Computed values

Crystal, Symmetry, System, Method, Remark, Result, measured
Sn2SiGeSe8, P-1, at 4 GPa, GGA-PBEsol, -, lattice constant a 6.129 Å; cell parameter along the b axis 6.196 Å; length of lattice vector c 7.095 Å; ρ_calc 5.988 g/cm^3; mean nearest-neighbour distance 2.511 Å; minimum first-shell coordination distance d_min of Se 2.364 Å, -
MgB2Cl8, P-3m1, at the lattice parameters of MgB2Br8, PBE+D3(BJ), doubtful, hole effective mass (harmonic mean over directions) 3.844 mₑ, -
ordered In0.5Al0.5P, P3m1, -, PBE0@PBE, -, calculated E_gap 2.81 eV, "In0.5Al0.5P (alloy, F-43m): smallest direct gap 2.61 eV (film, 6e+17 carriers per cm³, p-type cladding layer in laser structure, photoreflectance)"
ordered Si0.5Ge0.5, Pmma, -, r²SCAN, -, incompressibility 86 GPa, -
ordered Sn0.5Si0.5O2, C222_1, -, SevenNet-l3i5 (machine-learned potential), -, volume per atom 17.5 Å^3/atom, -
Ba2TiPbO6, Amm2, -, SevenNet-l3i5 (machine-learned potential), -, volume per atom 15.3 Å^3/atom, -
FeTe, P6_3/mmc, -, LAK, -, ΔHf 0.22 eV/atom, -
Ba2HgB2O6, R-3m, at 7.5 GPa, GGA-PBE, -, electron effective mass 0.40 mₑ, -
ZrSnSe2Te2, -, sheet, GGA-PBEsol, doubtful, workfunction 5.37 eV, -
Mg6S3Te2Se, P31m, -, PET-OMAD-S (machine-learned potential), without LO-TO splitting, maximum zone-center phonon frequency (no LO-TO splitting) 335 cm^-1, -
ordered LiGa0.5Al0.5O2, Pc, under biaxial strain of +3% in the (001) plane, HSE06@PBE, -, calculated smallest direct gap 5.670 eV, -
MnFe2Al, R-3m, -, revPBE, -, calculated E_gap 0.00 eV, -